SrLa5In4 [P4/mmm], (110) surface, 11.0 Å film; optPBE-vdW (remark: doubtful: it includes the strain energy of another functional's geometry); surface energy 0.75 J/m2
monoclinic SnPtS₃Se [Cm], neutral Sn-on-Pt antisite defect, 36-atom cell, μ_i = μ_i(pure element); r²SCAN+D3(BJ); defect formation energy -0.35 eV